Calculated properties

cubic tantalum(IV) carbide(100) slab, slab: large
functional: DFT-r2SCAN
DFT-r2SCAN adsorption energy of atomic fluorine: -1.67 eV

Au2Ti6N5(10-113) slab (R-3m, #166), slab: large
functional: DFT-r2SCAN
DFT-r2SCAN adsorption energy of atomic fluorine: -2.14 eV

AgCu2O4(11-1) slab (P2_1/c, #14)
functional: DFT-r2SCAN
DFT-r2SCAN adsorption energy of atomic fluorine: 0.52 eV

Ti2BC (C2/m, #12), slab: large
functional: DFT-r2SCAN
DFT-r2SCAN adsorption energy of atomic fluorine: -2.78 eV